Calculated properties

When the recoil ejection of SiCl from the surface of bare buckled-dimer Si(100)-p(2×2) + Cl (3.4 nm⁻²) (single trajectory, recoil energy 9.252 eV, whole SiCl group kicked along the outward surface normal, 3 Si–Si bonds to the surface, group's Si atom 1.94 Å below the topmost atom, 1.18 nm² cell, 0 K) is calculated with r²SCAN molecular dynamics, the SiCl displacement along the outward normal at t = 119.84 fs is 3.50 angstrom and the SiCl displacement along the outward normal at t = 157.23 fs is 4.04 angstrom.